First-principles data

Crystal, Symmetry, Method, Result
(10-10) GdNi2Zn3 surface, "P6/mmm, hexagonal", r2SCAN, surface energy 1.40 J/m²
orthorhombic magnesium germanium nitride, -, "an optimally tuned hybrid (PBE-based, with a spin-orbit correction)", "theoretical excess of the least direct gap over the band gap, by the optimally tuned hybrid 0.00 eV"
Bi24V2O41, "P222, orthorhombic", HSE06, theoretical band gap with spin-orbit coupling 2.48 eV
CdGaSbS, "Pca21, orthorhombic", r2SCAN+rVV10, density 5.25 g/cm³; energy above competing phases 28 meV/atom; cohesive energy 3.03 eV/atom